First-principles data

Q: What does r2SCAN+D3(BJ) give for InAlGa2TeSe3 (Cm) (+1.6% biaxial strain in the (100) plane, other dimensions held)?
A: The energy relative to the unstrained cell is 4.467 meV/atom and the mean in-plane stress, positive in tension is 1.566 GPa.

Task: estimate the DFT (PBEsol) result for wurtzite-stannite Cu₂MgSiSe₄ (+2.4% [010] uniaxial strain).
Answer: energy relative to the unstrained cell 2.463 meV/atom and uniaxial stress, positive in tension 1.538 GPa

Q: What does MS-PBEl give for cubic Si₄C₃Ge (P4̄3m) ((001) plane strained biaxially by -1.5%)?
A: The energy relative to the unstrained cell is 5.599 meV/atom and the mean in-plane stress, positive in tension is -4.665 GPa.

Q: What does DFT (PBEsol) give for monoclinic BiIn₂LaTe₄ (P2/m) ((001) in-plane biaxial strain of +3.6%, no out-of-plane cell relaxation)?
A: The energy relative to the unstrained cell is 18.11 meV/atom and the mean in-plane stress, positive in tension is 2.277 GPa.

Task: estimate the PET-OMAD-S (machine-learned potential) result for monoclinic AlGaIn₂P₃Sb (Cm) ((001) plane strained biaxially by +2%).
Answer: energy relative to the unstrained cell 5.066 meV/atom and mean in-plane stress, positive in tension 1.625 GPa

Task: estimate the Stillinger-Weber (force field) result for monoclinic CdZnHgSe₃ (Cc) (ε = +2% along [010], all other strain components zero).
Answer: energy relative to the unstrained cell 2.961 meV/atom and uniaxial stress, positive in tension 1.827 GPa

Task: estimate the DFT (r2SCAN) result for CaCu2SiS4 (I-42m) (+0.8% uniaxial strain along [100]).
Answer: energy relative to the unstrained cell 0.176 meV/atom and uniaxial stress, positive in tension 0.369 GPa

Q: What does PBEsol+D3 give for rhombohedral MgGeN₂ (R3̄m) (-0.5% [112̄0] uniaxial strain)?
A: The energy relative to the unstrained cell is 0.302 meV/atom and the uniaxial stress, positive in tension is -2.076 GPa.

Q: What does hybrid DFT (HSE06) give for monoclinic MoCrLa₂O₈ (C2) (+2% [001] uniaxial strain) (remark: doubtful)?
A: The energy relative to the unstrained cell is 1.151 meV/atom and the uniaxial stress, positive in tension is 1.509 GPa.

Q: What does EAM (force field) give for Au (+3% [110] uniaxial strain)?
A: The energy relative to the unstrained cell is 3.546 meV/atom and the uniaxial stress, positive in tension is 1.925 GPa.

Q: What does DFT (PBEsol) give for rhombohedral beta-CuCNS (ε = +2% along [112̄0], all other strain components zero)?
A: The energy relative to the unstrained cell is 1.257 meV/atom and the uniaxial stress, positive in tension is 1.193 GPa.

Q: What does PET-MAD-S 1.6 (machine-learned potential) give for cubic IrRuTiMg (F4̄3m) ((111) plane strained biaxially by +1%)?
A: The energy relative to the unstrained cell is 2.647 meV/atom and the mean in-plane stress, positive in tension is 2.898 GPa.

Task: estimate the DFT (PBEsol) result for pyrite PtN₂ ((001) plane strained biaxially by +1.6%).
Answer: energy relative to the unstrained cell 11.85 meV/atom and mean in-plane stress, positive in tension 12.33 GPa

Task: estimate the PET-OMat-S+D3(BJ) (machine-learned potential) result for Ga2AlTe3 (C2/m) (+2.4% uniaxial strain along [010]).
Answer: energy relative to the unstrained cell 3.011 meV/atom and uniaxial stress, positive in tension 1.313 GPa

Q: What does PET-OMAD-S (machine-learned potential) give for orthorhombic SnHgAg₂S₂Se₂ (Fmm2) ((001) plane strained biaxially by +2.4%)?
A: The energy relative to the unstrained cell is 3.453 meV/atom and the mean in-plane stress, positive in tension is 0.907 GPa.

Task: estimate the SOGGA11 result for GaN (+1.2% [11̄00] uniaxial strain).
Answer: energy relative to the unstrained cell 1.334 meV/atom and uniaxial stress, positive in tension 3.245 GPa